According to PBE+D3, tetragonal ordered KCl₀.₅Br₀.₅ in P4/mmm has a hole mass (harmonic mean over directions) of 1.545 m_e.

At the GGA-PBE level, monoclinic Ga₆P₄SbAs in Cm shows a hole mass (harmonic mean over directions) of 0.159 m_e.

According to revTPSS, W4S3Se5 in P3m1 (+2% biaxial strain in the (0001) plane, other dimensions held) has a hole mass (harmonic mean over directions) of 0.741 m_e.

At the GGA-PBEsol level, tetragonal WS₃ in P4/ncc (remark: doubtful) shows a hole mass (harmonic mean over directions) of 1.424 m_e.